1. wurtzite aluminium nitride (space group P63mc), B–vacancy defect pair (B_Al–V_Al), charge 0, spin 3/2, about C1 symmetry, nucleus: Al with 4 N at 1.86 to 1.91 Å, 5.28 Å from the atom with the most spin: HSE06 (remark: the isotropic part lacks core polarization) smallest-magnitude principal component of A(²⁷Al) -8.05 MHz, intermediate-magnitude principal value of the ²⁷Al hyperfine tensor -8.86 MHz, aluminum-27 A-tensor principal value with the largest magnitude -9.06 MHz
2. α-aluminum(III) oxide, O–O defect pair (O_i–O_i), charge +1, spin 1/2, about C1 symmetry, nucleus: Al with 6 O at 1.77 to 1.98 Å, 1.77 Å from the atom with the most spin: HSE06 (remark: the isotropic part lacks core polarization) smallest-magnitude principal component of A(²⁷Al) -17.3 MHz, intermediate-magnitude principal value of the ²⁷Al hyperfine tensor -21.0 MHz, aluminum-27 A-tensor principal value with the largest magnitude -21.6 MHz